First-principles data

Within r²SCAN, ordered AlP₀.₅As₀.₂₅Sb₀.₂₅ (#6) is found to have a calculated band gap of 0.9 eV.
Si3GeO8 (Cm) was studied in GGA-PBEsol, where its energy of formation equals -2.5 eV/atom.
Within GGA-PBEsol, HfTiGeSi3 (C2) (+1.2% biaxial strain in the (001) plane) is found to have a calculated band gap of 0.0 eV.
Ni1 Pd1 Si2 (#25) was studied in GGA-PBE, where its density of states within about 0.4 eV of the Fermi level equals 0.284 states/eV per atom.
Within CHGNet 0.3.0 (machine-learned potential), Al2 Ba1 Hf1 O6 (#123) (under 7.5 GPa pressure) is found to have a volume of 10 Å³/atom.
YCoGe2O7 (Cmme) was studied in r²SCAN, where its largest spin moment on one atom equals 1.890 μB.
Within GGA-PBEsol, MnFeCo3Ni3 (R-3m) (-0.75% biaxial strain in the (0001) plane) is found to have a density of states within about 0.2 eV of the Fermi level of 1.167 states/eV per atom, a spin polarisation near the Fermi level of -9.83 %, a largest spin moment on one atom of 2.692 μB, an energy relative to the unstrained cell of 2.169 meV/atom and a mean in-plane stress, positive in tension of -3.869 GPa.
Within WC, cubic Laves phase ThRu₂ ((001) plane strained biaxially by +1%) (remark: doubtful: the average over energy may be far from the value at the Fermi level itself, and can even change the other way) is found to have a density of states within about 0.2 eV of the Fermi level of 1.223 states/eV per atom.
Within GGA-PBE, zinc-blende AlAs (#216) ((110) in-plane biaxial strain of +1.6%, no out-of-plane cell relaxation) is found to have a hole mass (harmonic mean over directions) of 0.208 m_e, an energy relative to the unstrained cell of 5.918 meV/atom and a mean in-plane stress, positive in tension of 2.460 GPa.
Within r²SCAN, ordered PbZr₀.₅Ti₀.₅O₃ (#160) is found to have an energy relative to the P4/mmm structure of -36.66 meV/atom.
Within GGA-PBEsol, anti-Ruddlesden-Popper Ca₄P₂O is found to have a shear modulus (Hill average) of 46.88 GPa, a Young's modulus (Hill average) of 113.9 GPa, an elastic constant C11 of 148.9 GPa, an elastic constant C12 of 21.61 GPa and an elastic constant C13 of 31.92 GPa.
Within PBE+D4, Ba1 Bi1 Cl1 O2 (#63) ((001) plane strained biaxially by +1%) (remark: doubtful) is found to have a mean electron mass of 0.86 m_e.